| compound | space group | case | theory | remark | surface energy [J/m²] | experimental value |
|---|---|---|---|---|---|---|
| MgCN2 (magnesium cyanamide) | R-3m, rhombohedral | (11-20) surface plane, 4.9-Å-thick slab | PET-OMat-S (machine-learned potential) | - | 0.75 | - |
| Ag2Cr2SnS6 | C2/m, monoclinic | (010) surface plane, 10.7-Å-thick slab | MACE-MPA-0 (machine-learned potential) | - | 0.45 | - |
| MgZrPdAg | F-43m, cubic | (110) surface plane, 18.6-Å-thick slab | hybrid DFT (HSE06) | doubtful: it includes the strain energy of another functional's geometry | 1.22 | - |
| ZrRh3Zn2 | P-3m1 | (10-10) surface, 3.8 Å film | HSE03 | doubtful: it includes the strain energy of another functional's geometry | 2.03 | - |
| Cu2NiAsS4 | I-42m, tetragonal | (100) surface plane, 5.2-Å-thick slab | DFT (PBEsol) | - | 0.58 | - |
| hexagonal lanthanum oxysulfide | P-3m1, trigonal | (11-20) surface plane, 8.0-Å-thick slab | DFT (PBEsol) | - | 0.96 | - |
| Zr4NbC4 | I4/m, tetragonal | (001) surface plane, 9.3-Å-thick slab | HSE12s | doubtful: it includes the strain energy of another functional's geometry | 1.75 | - |
| AgSnInSe3 | Cmcm | (010) surface, 13.4 Å film | DFT (r2SCAN) | - | 0.17 | - |
| Sc2HfIn3 | P4/mmm | (110) surface, 4.5 Å film | hybrid DFT (HSE06) | doubtful: it includes the strain energy of another functional's geometry | 1.15 | - |
| RhTaO4 | P2/c, monoclinic | (001) surface plane, 5.1-Å-thick slab | DFT (PBEsol) | - | 1.59 | - |
| V4Cr2Mn3 | P-3m1, trigonal | (0001) surface plane, 14.9-Å-thick slab | PET-OMat-S (machine-learned potential) | - | 3.25 | - |
| ScMnSi | P4/nmm | (100) surface, 7.5 Å film | DFT (PBEsol) | - | 2.13 | - |
| ordered Cd0.5Zn0.5S | Pna2_1, orthorhombic | (100) surface plane, 10.2-Å-thick slab | r²SCAN+SOC | doubtful: it includes the strain energy of another functional's geometry | 0.45 | - |
| ZrPd2Si2 | Cmc21 | (010) surface, 16.8 Å film | rev-vdW-DF2 | doubtful: it includes the strain energy of another functional's geometry | 2.09 | - |
| A15 iron | Pm-3n, cubic | (001) surface plane, 11.6-Å-thick slab | DFT (PBEsol) | - | 2.86 | Fe (Im-3m): mean surface energy = 2.1 J/m² (generally measured just below the melting point) |
| Au5Zn4Al | P4/mmm, tetragonal | (110) surface plane, 4.5-Å-thick slab | DFT (r2SCAN) | - | 0.78 | - |
| RbVBr3 | P6_3/mmc, hexagonal | (10-10) surface plane, 12.7-Å-thick slab | DFT (PBEsol) | - | 0.09 | - |
| IrTe5 | C2/m, monoclinic | (010) surface plane, 10.2-Å-thick slab | DFT (PBEsol) | - | 0.60 | - |
| ordered Mg0.2Cd0.8S | I-4m2, tetragonal | (100) surface plane, 6.2-Å-thick slab | DFT (PBEsol) | - | 0.50 | - |
| La4Pd2Sn5 | C2/m | (110) surface, 8.6 Å film | SOGGA | doubtful: it includes the strain energy of another functional's geometry | 1.22 | - |
| ordered W0.8Mo0.2 | I4/m, tetragonal | (100) surface plane, 10.6-Å-thick slab | hybrid DFT (HSE06) | doubtful: it includes the strain energy of another functional's geometry | 4.15 | - |
| PdZnF6 | R-3, rhombohedral | (11-20) surface plane, 10.0-Å-thick slab | WC | - | 0.76 | - |
| La2Pd6B | P-3m1, trigonal | (0001) surface plane, 5.3-Å-thick slab | DFT (r2SCAN) | - | 0.83 | - |
| YRhPO | P4/nmm, tetragonal | (101) surface plane, 10.5-Å-thick slab | DFT (r2SCAN) | - | 1.10 | - |